DFT results

Crystal & Functional & Remark & C-H distance in the transition state (breaking bond) [Å] & H-O distance in the transition state (forming bond) [Å] & Magnitude of the transition state's imaginary frequency (rigid slab) [cm-1] & Net Bader charge on the adsorbate in the transition state [e] & Zero-point correction to the forward barrier [eV] \\
\hline
step in which adsorbed Ru(CH2CHCH2)2 and adsorbed O react to give adsorbed Ru(CH2CHCH2)(CH2CHCH) and adsorbed OH on Ru(0001) & rev-vdW-DF2 & a lower path, on which other bonds change too, may exist; the barrier may be far too high, as the path may not begin at the reactant's lowest pose & 1.35 & 1.36 & 1370 & -1.12 & -0.14 \\